Calculated properties

Task: estimate the PBEsol result for ZrCuAg (P4/nmm).
Answer: elastic constant C33 165.6 GPa, elastic constant C44 65.83 GPa, Drude plasma energy (mean over directions) 4.084 eV, Drude plasma energy (in the basal plane) 4.216 eV, Drude plasma energy (along c) 3.807 eV and resistivity times mean free path, ρλ (mean over directions) 14.70 10⁻¹⁶ Ω m²

Task: estimate the PBEsol result for Sr₂ZnNAs (P2₁/m, No. 11).
Answer: volume 22.0 Å³/atom

Q: What does r2SCAN give for CuAu2Zn (P4/mmm)?
A: The density of states within about 0.2 eV of the Fermi level is 0.294 states/eV per atom, the Drude plasma energy (mean over directions) is 8.530 eV, the Drude plasma energy (in the basal plane) is 8.813 eV, the Drude plasma energy (along c) is 7.935 eV, the resistivity times mean free path, ρλ (mean over directions) is 8.358 10⁻¹⁶ Ω m² and the resistivity times mean free path, ρλ (in the basal plane) is 7.861 10⁻¹⁶ Ω m².

Task: estimate the r2SCAN result for TiNbAl₂ (P4/mmm, No. 123).
Answer: volume 16.3 Å³/atom